{"formula": "BaMgO2", "sg": "P3121", "xc": "hybrid DFT (HSE06)", "computed least direct gap [eV]": 4.88, "density [g/cm³]": 4.76, "energy above competing phases [meV/atom]": 43}